DFT results

According to r2SCAN meta-GGA, YFe6In6 (Immm) has a bulk resistivity times mean free path along the axis where the product is largest of 24.8 ×10⁻¹⁶ Ω m² and a current spin polarization of 59 %.
At the r²SCAN+rVV10 level, LaYAs2 (P4/mmm) shows a bulk resistivity times mean free path along the axis where the product is largest of 289 ×10⁻¹⁶ Ω m².